formula  symmetry  system  functional  result
BaNi3  R-3m  +2% uniaxial strain along [0001], other dimensions held  OFR2  average DOS within approximately ±0.2 eV of the Fermi level 0.903 states/eV per atom; average vF 2.864 10⁵ m/s; strain-induced change in total energy 2.536 meV atom⁻¹; longitudinal stress in uniaxial tension (+) or compression (−) 2.512 GPa
Au1 Bi1 O1 S1  Cmme, no. 67  -  DFT-r2SCAN  average DOS within approximately ±0.2 eV of the Fermi level 0.029 states/eV per atom
Co1 Ir1 Mg1 Zr1  F-43m, no. 216  under biaxial strain of +1.5% in the (110) plane  WC  average DOS within approximately ±0.2 eV of the Fermi level 0.369 states/eV per atom; average vF 3.244 10⁵ m/s
Al2 Sc1 Si1  I4/mmm, no. 139  -  HISS+SOC  average DOS within approximately ±0.2 eV of the Fermi level 0.224 states/eV per atom; average vF 9.718 10⁵ m/s